Task: estimate the r2SCAN result for HfRu$_{2}$As$_{2}$ (I4/mmm, no. 139).
Answer: volume 16.3 Å³ per atom